[SevenNet-l3i5+D3(BJ) (machine-learned potential)] trigonal Cu2AlGaO4 (P-3m1): shear modulus (VRH average) = 64.68 GPa, polycrystalline Young's modulus (Hill) = 172.2 GPa, c11 = 249.4 GPa, c12 = 79.95 GPa, c13 = 109.9 GPa, c33 = 542.2 GPa
[rev-vdW-DF2] tetragonal Pb2MnN2 (I4/mmm): computed electronic band gap = 0.00 eV